## NiCoHfSi3 (R3m, rhombohedral), under biaxial strain of +1% in the (0001) plane
DFT (PBEsol) results
density of electronic states g(E) within roughly 0.2 eV on either side of the Fermi level: 0.365 states/eV per atom
elastic strain energy: 2.235 meV atom⁻¹
mean biaxial stress (tension positive): 2.596 GPa

## MoIr3 (P63/mmc), +3% uniaxial strain along [1-100]
PET-OMAD-S (machine-learned potential) results
elastic strain energy: 17.55 meV atom⁻¹
uniaxial normal stress (compression negative): 13.36 GPa

## ordered YPt2In0.5Ga0.5 (P-3m1, trigonal)
SCAN results
remark: doubtful: it includes the strain energy of another functional's geometry
formation enthalpy: -1.19 eV/atom

## ordered SrTa0.5Nb0.5NO2 (P4bm, tetragonal)
MACE-MPA-0 (machine-learned potential) results
K0: 140 GPa

## C20H16Br4FeS8Se8 (P-1, triclinic), under biaxial strain of -1.6% in the (010) plane
HSE06+D3(BJ) results
highest spin magnetic moment among all atomic sites: 3.998 μ_B

## C2N2Te3 (Pnma)
r2SCAN+D4 results
conduction-band effective mass: 0.63 m_0

## Ti8MoWIr6 (I4/mmm)
MACE-MPA-0 (machine-learned potential) results
volume per atom: 15.2 Å3/atom

## KAlZr2O6 (Pmmm)
SevenNet-l3i5+D3(BJ) (machine-learned potential) results
K0: 150 GPa